Task: estimate the r2SCAN, from the Fermi surface result for Al7MnTa4 (space group R-3m).
Answer: ⟨ωp⟩ 2.59 eV

Task: estimate the DFT (r2SCAN) result for Li5Nb8O16 (space group P-3m1).
Answer: cell volume per atom 10.8 Å³ per atom

Q: What does r2SCAN+rVV10 give for Bi4O8TeY2 (space group P4_2/mcm)?
A: The cell volume per atom is 20.6 Å³ per atom.

Q: What does DFT (r2SCAN) give for a dilute Cu solute in AlTi7N8 (space group Fm-3m)?
A: The dilute heat of solution of Cu is 0.59 eV, the copper solution energy E_sol at saturation is 0.59 eV, the relaxation volume of the Cu solute is 2.5 Å^3 and the excess of the dissolution enthalpy at saturation over its element-referenced value is 0.00 eV.

Q: What does DFT (r2SCAN) give for MgN4Re2 (space group P2)?
A: The crystal density is 9.79 g/cm^3 and the cohesive energy (E_coh) is 5.67 eV atom⁻¹.

Q: What does DFT (r2SCAN) give for B6Sn (space group P-3m1)?
A: The crystal density is 3.84 g/cm^3, the cohesive energy (E_coh) is 5.67 eV atom⁻¹ and the density of states at the Fermi level is 0.071 per eV per atom.

Q: What does DFT (r2SCAN) give for the As7Li2Te12(001) surface (space group C2/m)?
A: The E_surf is 0.06 J/m2.

Q: What does r2SCAN+rVV10 with independent particles and HSE06's gap, at 589 nm give for CuAlF6 (space group R-3) (gap: HSE06, wavelength: 589, thickness: 500)?
A: The sub-direct-gap refractive index n(589 nm) is 1.72 and the optical birefringence at λ = 589 nm (provided ħω is below the direct bandgap) is 0.027.

Task: estimate the r2SCAN+rVV10 result for AgInSSe (space group I2_12_12_1).
Answer: crystal density 5.37 g/cm^3, decomposition energy (negative if stable) 5 meV/atom and cohesive energy (E_coh) 3.42 eV atom⁻¹

Task: estimate the DFT (r2SCAN) result for the CoCuGe2La2N2(111) surface (space group P-4m2) (remark: on (111), nearest to N).
Answer: activation barrier Ea for NH3(ads) dissociation calculated with the r2SCAN functional 0.68 eV and NH3 dissociation TS energy (r2SCAN) -0.15 eV

Q: What does DFT (r2SCAN) give for the LaMgO6TaZn(001) surface (space group P4_2/n) (remark: may be polar)?
A: The E_surf is 1.68 J/m2.

Task: estimate the DFT (r2SCAN) result for the neutral V_Cu defect in CuNa5P2 (space group P6_3/mmc).
Answer: vacancy-induced change in total magnetic moment 0.00 Bohr magnetons